Computed values

Cl transport along the Σ11 (332)/[1-10] symmetric tilt grain boundary in face-centred cubic Cu was studied in PBEsol (remark: the same calculation in r2SCAN missed its lab check), where its energy penalty for substitutional occupancy by Cl relative to its most stable state there equals 0.00 eV, its energy of substitutional Cl paired with an Cu-site vacancy, relative to the lowest-energy Cl state there equals 0.24 eV and its Cl interstitial(cy) energy relative to the Cl ground-state configuration there equals 0.64 eV.